{"compound": "La2Pd3AgZn4", "space_group": "P-4m2", "method": "r²SCAN", "reflectance (450 nm) [%]": 51, "reflectance (550 nm) [%]": 57, "reflectance (633 nm) [%]": 59, "reflectance (650 nm) [%]": 62}